Task: estimate the RPBE on r2SCAN geometries result for Li at an Ru site in a-Ru₅₀Zr₅₀ (mean across local environments, one per site) (remark: not checked against measurements; a learned potential made the glass; sites were chosen for an easy hop of the host's atom).
Answer: solute–vacancy binding energy for an adjacent Ru vacancy (positive = attraction) -0.10 eV

Task: estimate the PBEsol on r2SCAN geometries result for Pd at an Ru site in a-Ru₈₀P₂₀ (mean across local environments, one per site) (remark: not checked against measurements; a learned potential made the glass; sites were chosen for an easy hop of the host's atom).
Answer: solute–vacancy binding energy for an adjacent Ru vacancy (positive = attraction) 0.26 eV and vacancy-mediated migration barrier into an adjacent Ru vacancy 0.76 eV